First-principles data

ordered MgSn0.4375Ge0.5Si0.0625P2 [I-4] by r2SCANh → ΔH_f -0.4 eV/atom
Ti2ZnN [Cmcm] by r2SCAN+rVV10 → ΔH_f -1.2 eV/atom
Ir2Sc6O [P2_1/c] by r2SCAN → ΔH_f -1.3 eV/atom
Sc3Se2S2 [Cmmm] by r2SCAN → ΔH_f -2.1 eV/atom
As [R-3m], spin-restricted by r2SCAN → ΔH_f 0.0 eV/atom [measured: As (yellow): formation enthalpy 14.6 kJ/mol, or 0.151 eV/atom (298 K)]
CrSmTeO6 [P-31c] by r2SCAN+U+rVV10 → ΔH_f -2.4 eV/atom
ordered Ba0.875Sr0.125CrF5 [P1] by r2SCAN+U → ΔH_f -3.6 eV/atom
DySbTe3 [R3m] by HSE06+D3 → ΔH_f -0.9 eV/atom